| formula | space group | functional | remark | formation enthalpy [eV atom⁻¹] | measured |
|---|---|---|---|---|---|
| Li2RhSb | F-43m | GGA-PBEsol | - | -0.55 | - |
| hexagonal TaNbN₂ | P-6, hexagonal | r²SCAN | - | -1.35 | - |
| orthorhombic Al₄GeHfO₁₀ | Amm2, orthorhombic | r²SCAN | - | -3.04 | - |
| BaSr2MgO | P4/mmm | WC | - | -1.21 | - |
| tetragonal La₂ZnGa₃Al₄ | P-4m2, tetragonal | HSE | - | -0.52 | - |
| Sn4Si5Ge | Imm2 | r²SCAN | - | 0.14 | - |
| orthorhombic TiMoP | Pmmn, orthorhombic | GGA-PBEsol | - | -0.82 | - |
| rhombohedral RbKBaSrI₆ | R3, rhombohedral | SCAN+rVV10 | - | -2.04 | - |
| chalcopyrite CuInSe2 | I-42d | GGA-PBEsol | - | -0.41 | formation enthalpy = -200 kJ/mol |
| hexagonal SrAg₅ | P6/mmm, hexagonal | r2SCAN+SOC | - | -0.18 | - |
| tetragonal AlAs | P4₂/mnm, tetragonal | r²SCAN | - | -0.56 | AlAs (zincblende, F-43m): formation enthalpy = -116.3 kJ/mol (300 K) |
| tetragonal W₃Fe₅ | P4/mmm, tetragonal | HSE | - | 0.24 | - |
| Mg4Rh4PbSi3 | I4mm | PET-MAD-S 1.6 (machine-learned potential) | - | -0.57 | - |
| CsSnBr3 | R-3c | DFT-LDA | - | -1.62 | - |
| orthorhombic Co₄ZrTaSi₄ | Cmmm, orthorhombic | DFT-LDA | doubtful: it includes the strain energy of another functional's geometry | -0.75 | - |
| trigonal HgCd₅S₃Se₃ | P3m1, trigonal | DFT-LDA | - | -0.54 | - |
| tetragonal Ag₂LiAsSe₄ | I-4, tetragonal | GGA-PBEsol | - | -0.24 | - |
| SnWS2Te2 | P3m1 | vdW-DF2 | - | -0.18 | - |
| SrPtP | P-6m2 | mBEEF | - | -1.16 | - |
| hexagonal LaScO₃ | P6₃/mmc, hexagonal | GGA-PBEsol | - | -3.52 | - |
| triclinic Ag₂Zn₂In₂TeSe₅ | P1, triclinic | GGA-PBEsol | - | -0.42 | - |
| trigonal HfZr₂S₄Se₂ | P-3m1, trigonal | optB88-vdW | - | -1.72 | - |
| tetragonal AgCu₂GaS₄ | I-42m, tetragonal | HSE | doubtful: it includes the strain energy of another functional's geometry | -0.33 | - |
| MgLa2 | P4/mmm | MACE-MPA-0 (machine-learned potential) | - | -0.07 | - |